Formula	Symmetry	Case	Theory	Remark	Result
3C-silicon carbide	F-43m	substitutional Pb impurity at the C site (Pb_C), neutral	PBEsol (partly with r2SCAN force constants) + T-matrix and Boltzmann transport	the same calculation in r2SCAN missed its lab check; rough, as it's largely extrapolated to long waves	phonon thermal conductivity at 300 K and a defect density of 1 × 10²¹ cm⁻³ 34.6 W/(m·K)
aluminum nitride	-	substitutional Pb impurity at the Al site (Pb_Al), charge -1, no free-carrier scattering, 1e20 defects/cm³	r2SCAN + T-matrix and Boltzmann transport	this method missed its lab check on dopants that give free carriers; the defect's scattering is probably a little low	κ_lat perpendicular to c at 300 K 89.4 W/(m·K); c-axis lattice thermal conductivity κL at 300 K 97.2 W/(m·K)
α-alumina	-	substitutional Li impurity at the Al site (Li_Al), charge -2, no free-carrier scattering, 1e20 defects/cm³, averaged over directions	r2SCAN + T-matrix and Boltzmann transport	this method missed its lab check on dopants that give free carriers; the defect's scattering is probably a little low	κL (300 K, defect IFC perturbation only) 33.0 W/(m·K)
silicon	-	W interstitial (W_i), neutral	r2SCAN + T-matrix and Boltzmann transport	this method missed its lab check	300 K lattice thermal conductivity at a defect density of 1E17 cm-3 164 W/(m·K); kL (300 K, defect conc. 1e18 cm⁻³) 154 W/(m·K); phononic thermal conductivity at 300 K with 1 × 10¹⁹ defects per cubic centimetre 111 W/(m·K); lattice contribution to the thermal conductivity at 300 K with 1 × 10²⁰ defects per cm³ 46.8 W/(m·K)
indium gallium zinc oxide	R3m	substitutional Ca impurity at the In site (Ca_In), ordered model, charge -1, no free-carrier scattering, 1e20 defects/cm³	PBEsol (partly with r2SCAN force constants) + T-matrix and Boltzmann transport	the same calculation in r2SCAN missed its lab check on dopants that give free carriers; the defect's scattering is probably a little low; the real, disordered material conducts heat much less well	κ_lat perpendicular to c at 300 K 23.5 W/(m·K); c-axis lattice thermal conductivity κL at 300 K 17.7 W/(m·K)
zinc blende Ge0.5Si0.5	F-43m	substitutional C impurity at the Si site (C_Si), ordered model, neutral, 1e20 defects/cm³	PBEsol (partly with r2SCAN force constants) + T-matrix and Boltzmann transport	the same calculation in r2SCAN missed its lab check; the real, disordered material conducts heat much less well	lattice thermal conductivity κL at 300 K for a boundary mean free path of 20 nm 7.77 W/(m·K); lattice thermal conductivity κL at 300 K for a boundary mean free path of 100 nm 17.5 W/(m·K); lattice thermal conductivity κL at 300 K for a boundary mean free path of 1000 nm 39.4 W/(m·K)
β-silicon nitride	P6_3/m	substitutional Sb impurity at the Si site (Sb_Si), charge +1, no free-carrier scattering, averaged over directions	PBEsol (partly with r2SCAN force constants) + T-matrix and Boltzmann transport	the same calculation in r2SCAN missed its lab check on dopants that give free carriers; the defect's scattering is probably a little low; may not be converged in the phonon mesh; this method makes the pure crystal's conductivity far too high	300 K lattice thermal conductivity at a defect density of 1E17 cm-3 162 W/(m·K); kL (300 K, defect conc. 1e18 cm⁻³) 156 W/(m·K); phononic thermal conductivity at 300 K with 1 × 10¹⁹ defects per cubic centimetre 123 W/(m·K); lattice contribution to the thermal conductivity at 300 K with 1 × 10²⁰ defects per cm³ 59.8 W/(m·K)
cubic boron arsenide	-	Na interstitial (Na_i), charge +1, no free-carrier scattering, 1e20 defects/cm³	r2SCAN + T-matrix and Boltzmann transport	this method missed its lab check on dopants that give free carriers	LTC at 300 K with the defect modelled as massless and altering only the interatomic force constants 187 W/(m·K)
indium phosphide	-	F interstitial (F_i), charge -1, no free-carrier scattering, 1e20 defects/cm³	HSE06 (partly with r2SCAN force constants) + T-matrix and Boltzmann transport	the same calculation in r2SCAN missed its lab check on dopants that give free carriers; the defect's scattering is probably a little low	LTC at 300 K with the defect modelled as massless and altering only the interatomic force constants 40.8 W/(m·K)
zinc oxide	-	substitutional Bi impurity at the Zn site (Bi_Zn), charge +1, no free-carrier scattering, 1e20 defects/cm³, averaged over directions	PBEsol (partly with r2SCAN force constants) + T-matrix and Boltzmann transport	the same calculation in r2SCAN missed its lab check on dopants that give free carriers; the defect's scattering is probably a little low	κL (300 K, defect IFC perturbation only) 28.0 W/(m·K)
monoclinic HfO2	P21/c	C on O's site, threefold O site, charge +4, C relaxed off the site, like an interstitial beside a vacancy, no free-carrier scattering, averaged over directions	HSE06 (partly with r2SCAN force constants) + T-matrix and Boltzmann transport	the same calculation in r2SCAN missed its lab check on dopants that give free carriers; the defect's scattering is probably a little low; the host's anharmonic force constants fit less well than usual	300 K lattice thermal conductivity at a defect density of 1E17 cm-3 13.0 W/(m·K); kL (300 K, defect conc. 1e18 cm⁻³) 13.0 W/(m·K); phononic thermal conductivity at 300 K with 1 × 10¹⁹ defects per cubic centimetre 12.3 W/(m·K); lattice contribution to the thermal conductivity at 300 K with 1 × 10²⁰ defects per cm³ 8.96 W/(m·K); phonon thermal conductivity at 300 K and a defect density of 1 × 10²¹ cm⁻³ 4.12 W/(m·K)
cubic diamond (carbon)	-	Pt substitutional (Pt_C), charge -1, 3 unpaired electrons, no free-carrier scattering	PBEsol (partly with r2SCAN force constants) + T-matrix and Boltzmann transport	the same calculation in r2SCAN missed its lab check on dopants that give free carriers; leaves out scattering by the defect's spin or reorientation; from a small supercell, whose images affect the defect strongly	300 K lattice thermal conductivity at a defect density of 1E17 cm-3 2280 W/(m·K); kL (300 K, defect conc. 1e18 cm⁻³) 2120 W/(m·K); phononic thermal conductivity at 300 K with 1 × 10¹⁹ defects per cubic centimetre 1430 W/(m·K); lattice contribution to the thermal conductivity at 300 K with 1 × 10²⁰ defects per cm³ 444 W/(m·K)
beta-gallium oxide	C2/m	substitutional Al impurity at the Ga site (Al_Ga), tetrahedral Ga site, neutral, 1e20 defects/cm³, averaged over directions	r2SCAN + T-matrix and Boltzmann transport	this method missed its lab check	κL (300 K, defect mass perturbation only) 18.1 W/(m·K); κL (300 K, defect IFC perturbation only) 18.4 W/(m·K)
indium arsenide	-	substitutional Li impurity at the In site (Li_In), charge -2, no free-carrier scattering, 1e20 defects/cm³	HSE06 (partly with r2SCAN force constants) + T-matrix and Boltzmann transport	the same calculation in r2SCAN missed its lab check on dopants that give free carriers; the defect's scattering is probably a little low; the change in the bonds probably reaches beyond the atoms calculated	lattice thermal conductivity κL at 300 K for a boundary mean free path of 20 nm 2.58 W/(m·K); lattice thermal conductivity κL at 300 K for a boundary mean free path of 100 nm 4.81 W/(m·K); lattice thermal conductivity κL at 300 K for a boundary mean free path of 1000 nm 8.82 W/(m·K)
boron nitride	F-43m	substitutional Sb impurity at the B site (Sb_B), charge +2, no free-carrier scattering	HSE06 (partly with r2SCAN force constants) + T-matrix and Boltzmann transport	the same calculation in r2SCAN missed its lab check on dopants that give free carriers; the defect's scattering is probably a little low; from a small supercell, whose images affect the defect strongly	300 K lattice thermal conductivity at a defect density of 1E17 cm-3 897 W/(m·K); kL (300 K, defect conc. 1e18 cm⁻³) 853 W/(m·K); phononic thermal conductivity at 300 K with 1 × 10¹⁹ defects per cubic centimetre 682 W/(m·K); lattice contribution to the thermal conductivity at 300 K with 1 × 10²⁰ defects per cm³ 318 W/(m·K); phonon thermal conductivity at 300 K and a defect density of 1 × 10²¹ cm⁻³ 81.1 W/(m·K)
monoclinic ZrO2	P21/c	Sb on Zr's site, charge +1, no free-carrier scattering, averaged over directions	r2SCAN + T-matrix and Boltzmann transport	this method missed its lab check on dopants that give free carriers; the defect's scattering is probably a little low; the host's anharmonic force constants fit less well than usual	300 K lattice thermal conductivity at a defect density of 1E17 cm-3 10.8 W/(m·K); kL (300 K, defect conc. 1e18 cm⁻³) 10.7 W/(m·K); phononic thermal conductivity at 300 K with 1 × 10¹⁹ defects per cubic centimetre 10.5 W/(m·K); lattice contribution to the thermal conductivity at 300 K with 1 × 10²⁰ defects per cm³ 8.88 W/(m·K); phonon thermal conductivity at 300 K and a defect density of 1 × 10²¹ cm⁻³ 5.00 W/(m·K)